TaNiB2 [No. 62], (0 0 1) facet by RPA, on RPBE's structures → adsorption energy of CO in the RPA -1.41 eV
ZrCuSiAs [No. 129] by GGA-PBEsol → density 6.81 g/cm³, energy above competing phases -3 meV/atom, states at Fermi level 0.16 per eV per atom